[r2SCAN on r2SCAN+rVV10 geometries] free-standing HfO2 slab (parent phase: tetragonal P42/nmc, orientation: (101), cation layers: 6), orientation referred to a 3.6 Å × 3.6 Å × 5.2 Å cell, uncovered faces, each 45 Å² cell containing 2 Lu in place of central-layer Hf plus 1 O vacancy (remark: not checked against measurements; includes the doped film's leaving its phase): magnitude of the change in the vacuum-level step ΔE_vac due to doping = 1.04 eV